{"formula": "BaSrTi2O6", "sg": "P4/mmm", "case": "neutral missing O atom (VO), O-rich", "xc": "DFT (r2SCAN)", "E_f [eV]": 4.74}
{"formula": "NaGaGeSe4", "sg": "I-4", "xc": "hybrid DFT (HSE06)", "calculated direct band gap [eV]": 3.15}
{"formula": "Ti10Sn3Sb3", "sg": "P-62m", "xc": "DFT (r2SCAN)", "rigidity modulus [GPa]": 43, "Young's modulus of elasticity [GPa]": 114}
{"formula": "La4ThTi2O12", "sg": "C2/m", "case": "no spin", "xc": "DFT (r2SCAN)", "formation enthalpy [eV/atom]": -3.72}
{"formula": "Hf3Si", "sg": "P4_2/n", "case": "compare: mixture", "xc": "RPBE", "electronic band gap from the Hammer–Hansen–Nørskov (RPBE) functional [eV]": 0.00}
{"formula": "La2NiSi2", "sg": "C2/m", "case": "no spin", "xc": "DFT (r2SCAN)", "mass density [g/cm³]": 5.81, "atomisation energy per atom [eV/atom]": 5.13, "Fermi-level density of states [per eV per atom]": 0.438}
{"formula": "Sr4GeN4", "sg": "C2/c", "case": "(13-3) surface", "xc": "DFT (r2SCAN)", "remark": "perhaps lowered by a distortion", "E_surf [J/m²]": 0.80}
{"formula": "cubic N2O4", "case": "(301) face", "xc": "r²SCAN+rVV10", "E_surf [J/m²]": 0.16}
{"formula": "ScFe6Sn6", "sg": "P6/mmm", "case": "(0001) face", "xc": "DFT (r2SCAN)", "remark": "on (0001), C next to Fe, O to Fe and Sn", "r2SCAN energy of CO2 fragments coadsorbed on neighboring sites [eV]": 0.05}
{"formula": "Lu2V2O7", "sg": "C2/m", "xc": "DFT (r2SCAN)", "formation enthalpy [eV/atom]": -3.21}
{"formula": "Lu2CH2", "sg": "P-3m1", "xc": "DFT (r2SCAN)", "magnetic moment per atom [μB/atom]": 0.00}
{"formula": "CaSiP2", "sg": "P4_12_12", "case": "K replacing Ca (KCa)", "xc": "the study of a defect (r²SCAN, against HSE06's band edges)", "E_f(defect) at EF = (EV + EC)/2 for the most favorable chemical potentials [eV]": 0.88}
{"formula": "tetragonal LaBiOS2", "case": "(001) face", "xc": "r²SCAN+D4", "E_surf [J/m²]": 0.26}
{"formula": "L12 LaPd3", "xc": "DFT (r2SCAN)", "formation enthalpy [eV/atom]": -0.82}
{"formula": "HoNiCu4", "sg": "P-6m2", "xc": "DFT (r2SCAN)", "formation enthalpy [eV/atom]": -0.24}
{"formula": "Ca2TiO4", "sg": "I4/mmm", "xc": "r²SCAN+rVV10", "bulk modulus [GPa]": 159}